Calculated properties

formula; symmetry; case; theory; remark; result
intermetallic Co₄Ni₄Cu₅Ru; Pm, No. 6; -; DFT-PBEsol; -; formation enthalpy 0.09 eV/atom
SrPt4ZnSb; P-1; -; rev-vdW-DF2; -; density of states N(E) averaged over approximately E_F ± 0.4 eV 0.327 states/eV per atom
intermetallic Y₂PtAl; P4/mmm, No. 123; -; MACE-MPA-0 (machine-learned potential); -; "G_H 32.77 GPa; Young's modulus (Voigt–Reuss–Hill average) 86.80 GPa; C11 124.2 GPa; C12 65.97 GPa; C13 69.72 GPa; C33 90.94 GPa"
HSbS2; P-1; neutral S vacancy (next to 1 Sb), 32-atom cell, from the pure elements; PET-OMat-S+D3(BJ) (machine-learned potential); -; formation enthalpy 1.51 eV
RuFeSi (ruthenium iron silicide); Cmcm, No. 63; Co incorporated on the Fe sublattice (CoFe), 12.5% Co; DFT (r2SCAN); -; "density of states N(E) averaged over approximately E_F ± 0.4 eV 0.631 states/eV per atom; spin polarisation in the vicinity of the Fermi level -44.99 %; M_tot per cell 21.22 μ_B; largest atomic spin magnetic moment 2.550 μ_B"
Pb₅CdS₆ (lead cadmium sulfide); P3̄m1, No. 164; -; DFT (r2SCAN); -; electron effective mass 0.27 m₀
Cu₂ZnGeS₂Se₂; Pmn2₁, No. 31; (010) slab, 13.2 Å film; DFT-PBEsol; -; specific surface energy 0.23 J m⁻²
intermetallic Zr₆AuSn; Pm3̄, No. 200; -; AM05; -; density of states N(E) averaged over approximately E_F ± 0.4 eV 0.878 states/eV per atom
intermetallic CaNi₂; P6₃/mmc, No. 194; (101̄0) slab, 13.0 Å film; DFT (r2SCAN); -; density of states N(E) averaged over approximately E_F ± 0.2 eV 1.071 states/eV per atom
MgAgSb (magnesium silver antimonide); I4̄c2, No. 120; Au incorporated on the Ag sublattice (AuAg) (9-fold site), 1 in 8; AM05; doubtful: it includes the strain energy of another functional's geometry; energy of substitution -0.42 eV
full-Heusler MnCo₂Al; -; vanadium incorporated on the Mn sublattice, 1 in 8; PBEsol+DMFT; -; "maximum PM-phase persistent d-shell moment 3.254 μ_B; maximum short-time (τ = 0) d-shell moment 3.472 μ_B"
V₂AlC MAX phase; P6₃/mmc, No. 194; -; hybrid DFT (HSE06); -; density of states N(E) averaged over approximately E_F ± 0.4 eV 0.421 states/eV per atom
GeSH₂; Cm, No. 8; -; r2SCAN0; -; "calculated largest E_g near the Fermi energy 3.996 eV; calculated energy separation between the highest filled and lowest empty states 3.996 eV"
SrPbSe₂ (strontium lead selenide); P4/mmm, No. 123; -; PET-MAD-S 1.6 (machine-learned potential); -; "G_H 27.68 GPa; Young's modulus (Voigt–Reuss–Hill average) 69.66 GPa; C11 83.84 GPa; C12 45.69 GPa; C13 14.82 GPa; C33 113.8 GPa"
intermetallic MnFe₃PdNi₅; Pmm2, No. 25; -; DFT (r2SCAN); doubtful: it relaxed to a cell whose proportions differ from the given one's by over 8%; bulk elastic modulus 176 GPa
CuTi₂Si₂ (copper titanium silicide); C2/m, No. 12; -; DFT (r2SCAN); -; density of states N(E) averaged over approximately E_F ± 0.4 eV 0.530 states/eV per atom